ordered PdGa₀.₅Al₀.₅ (space group P2₁, no. 4) / r2SCAN / density 8.83 g/cm³ / energy above competing phases 1 meV/atom / cohesive energy 4.45 eV/atom / states at Fermi level 0.26 per eV per atom
AlOBr (space group Pmmn, no. 59) / r2SCAN+rVV10 / density 4.15 g/cm³ / energy above competing phases 50 meV/atom / cohesive energy 5.07 eV/atom